DFT results

At the r2SCAN+rVV10 level, La₂O₂Br in P4/nmm shows a total magnetic moment per atom of 0.00 μB/atom.
At the r2SCAN level, Sr₃Co₂W₂O₁₂ in P4̄m2 shows a total magnetic moment per atom of 0.00 μB/atom.
According to r2SCAN+rVV10, Tl₃Cl₅ in P4̄2m has a total magnetic moment per atom of 0.00 μB/atom.
According to r2SCAN+rVV10, PoO₂ (polonium(IV) oxide) in Fm3̄m has a total magnetic moment per atom of 0.00 μB/atom.
According to r2SCAN+rVV10, Ba3FeS5 in P-6 has a total magnetic moment per atom of 0.00 μB/atom.
According to HSEsol, CsKMg₂Bi₂ in P4/nmm has a total magnetic moment per atom of 0.00 μB/atom.
According to r2SCAN+rVV10, TaOCl₂ (tantalum oxydichloride) in Pmmn has a total magnetic moment per atom of 0.00 μB/atom.
According to r2SCAN+rVV10, NiVCl6 in R-3 has a total magnetic moment per atom of 0.00 μB/atom.
According to r2SCAN, CsLuO₂ in I4̄2d has a total magnetic moment per atom of 0.00 μB/atom.
At the r2SCAN+rVV10 level, BaThAs2 in P63/mmc shows a total magnetic moment per atom of 0.00 μB/atom.
At the r2SCAN level, ScTiFe₄ in P6₃mc shows a total magnetic moment per atom of 1.15 μB/atom.
According to r2SCAN, Li₅Be₂Cd₃P₅ in C2 has a total magnetic moment per atom of 0.00 μB/atom.
At the r2SCAN level, Ba₂ZrB₄O₁₀ in C2 shows a total magnetic moment per atom of 0.00 μB/atom.
At the r2SCAN level, Cs2LiCr(CN)6 in Fm-3m shows a total magnetic moment per atom of 0.00 μB/atom.
At the r2SCAN level, pyrite-type zinc diselenide in Pa3̄ shows a total magnetic moment per atom of 0.00 μB/atom.
At the r2SCAN level, Ag2BaS2 in P-3m1 shows a total magnetic moment per atom of 0.00 μB/atom.
At the PBE level, Mg₂Ga in P6̄2c shows a total magnetic moment per atom of 0.00 μB/atom.
At the r2SCAN+rVV10 level, K₂V₃O₈ in P4bm (remark: the magnetic order is undecided) shows a total magnetic moment per atom of 0.08 μB/atom.
According to PBE, GdCu₃ in Cmcm has a total magnetic moment per atom of 0.00 μB/atom.
According to r2SCAN+rVV10, B₁₁C₅₈N₁₁ in Pm has a total magnetic moment per atom of 0.00 μB/atom.
At the r2SCAN level, Na₃Ni₂O₄I in P2₁/m (remark: the magnetic order is undecided) shows a total magnetic moment per atom of 0.20 μB/atom.
According to r2SCAN+rVV10, ScAlCO in P3̄m1 has a total magnetic moment per atom of 0.00 μB/atom.
According to r2SCAN+rVV10, Na2PtCl6 in Fm-3m has a total magnetic moment per atom of 0.00 μB/atom.
At the r2SCAN+rVV10 level, Cs₂PtP₂ in Cmcm shows a total magnetic moment per atom of 0.00 μB/atom.